{"compound": "Pd8SnSb2", "space_group": "C2/m", "system": "119Sn Mössbauer spectrum", "method": "r2SCAN meta-GGA", "Sn isomer shift relative to CaSnO3 or SnO2 [mm/s]": 1.53, "QS(Sn) [mm/s]": 0.81, "electric field gradient V_zz at Sn [×10²¹ V/m²]": -9.55, "EFG asymmetry parameter η at the Sn site": 0.34}
{"compound": "La6P2SnTe3", "space_group": "C2/m", "system": "119Sn Mössbauer spectroscopy", "method": "r2SCAN+rVV10", "Sn isomer shift relative to CaSnO3 or SnO2 [mm/s]": 2.01, "QS(Sn) [mm/s]": -0.14, "electric field gradient V_zz at Sn [×10²¹ V/m²]": 1.67, "EFG asymmetry parameter η at the Sn site": 0.36}
{"compound": "RhSn2Zr6", "space_group": "P-62m", "system": "119Sn Mössbauer spectroscopy", "method": "r2SCAN meta-GGA", "Sn isomer shift relative to CaSnO3 or SnO2 [mm/s]": 1.72, "QS(Sn) [mm/s]": -1.30, "electric field gradient V_zz at Sn [×10²¹ V/m²]": 15.7, "EFG asymmetry parameter η at the Sn site": 0.00}
{"compound": "Bi2S4Sn", "space_group": "C2/m", "system": "119Sn Mössbauer spectroscopy", "method": "r2SCAN+rVV10", "Sn isomer shift relative to CaSnO3 or SnO2 [mm/s]": 3.92, "QS(Sn) [mm/s]": -0.38, "electric field gradient V_zz at Sn [×10²¹ V/m²]": 4.37, "EFG asymmetry parameter η at the Sn site": 0.61}
{"compound": "C9H27Si3Sn", "space_group": "R32", "system": "119Sn Mössbauer spectroscopy", "method": "r2SCAN+rVV10", "Sn isomer shift relative to CaSnO3 or SnO2 [mm/s]": 1.58, "QS(Sn) [mm/s]": -0.75, "electric field gradient V_zz at Sn [×10²¹ V/m²]": 9.08, "EFG asymmetry parameter η at the Sn site": 0.00}
{"compound": "Hf4Ru5Sn", "space_group": "P4/mmm", "system": "119Sn Mössbauer spectrum", "method": "r2SCAN meta-GGA", "Sn isomer shift relative to CaSnO3 or SnO2 [mm/s]": 1.24, "QS(Sn) [mm/s]": 0.65, "electric field gradient V_zz at Sn [×10²¹ V/m²]": -7.86, "EFG asymmetry parameter η at the Sn site": 0.00}
{"compound": "La3Au9Sn2", "space_group": "Immm", "system": "119Sn Mössbauer spectrum", "method": "r2SCAN meta-GGA", "Sn isomer shift relative to CaSnO3 or SnO2 [mm/s]": 2.01, "QS(Sn) [mm/s]": -0.87, "electric field gradient V_zz at Sn [×10²¹ V/m²]": 10.3, "EFG asymmetry parameter η at the Sn site": 0.31}
{"compound": "Mg8Sn2Bi", "space_group": "C2/m", "system": "119Sn Mössbauer spectrum", "method": "r2SCAN meta-GGA", "Sn isomer shift relative to CaSnO3 or SnO2 [mm/s]": 2.10, "QS(Sn) [mm/s]": 0.58, "electric field gradient V_zz at Sn [×10²¹ V/m²]": -6.33, "EFG asymmetry parameter η at the Sn site": 0.83}
{"compound": "Pd9Sn2Ta", "space_group": "P4/mmm", "system": "119Sn Mössbauer spectroscopy", "method": "r2SCAN meta-GGA", "Sn isomer shift relative to CaSnO3 or SnO2 [mm/s]": 1.66, "QS(Sn) [mm/s]": -0.05, "electric field gradient V_zz at Sn [×10²¹ V/m²]": 0.59, "EFG asymmetry parameter η at the Sn site": 0.00}
{"compound": "Ba2Pd4Zn3Sn", "space_group": "P-4m2", "system": "119Sn Mössbauer spectrum", "method": "r2SCAN meta-GGA", "Sn isomer shift relative to CaSnO3 or SnO2 [mm/s]": 1.97, "QS(Sn) [mm/s]": 0.75, "electric field gradient V_zz at Sn [×10²¹ V/m²]": -9.02, "EFG asymmetry parameter η at the Sn site": 0.00}
{"compound": "As2O8PbSn", "space_group": "C2/m", "system": "119Sn Mössbauer spectroscopy", "method": "r2SCAN meta-GGA", "Sn isomer shift relative to CaSnO3 or SnO2 [mm/s]": -0.05, "QS(Sn) [mm/s]": 0.51, "electric field gradient V_zz at Sn [×10²¹ V/m²]": -6.13, "EFG asymmetry parameter η at the Sn site": 0.09}
{"compound": "InLaSnY", "space_group": "Amm2", "system": "119Sn Mössbauer spectroscopy", "method": "r2SCAN meta-GGA", "Sn isomer shift relative to CaSnO3 or SnO2 [mm/s]": 1.83, "QS(Sn) [mm/s]": 0.74, "electric field gradient V_zz at Sn [×10²¹ V/m²]": -8.24, "EFG asymmetry parameter η at the Sn site": 0.74}